| Crystal | Symmetry | Method | Electronic DOS in a window of about ±0.4 eV centered on the Fermi energy [states/eV per atom] |
|---|---|---|---|
| trigonal NbMo3Se7Te | P3m1 | r2SCAN+rVV10 | 0.252 |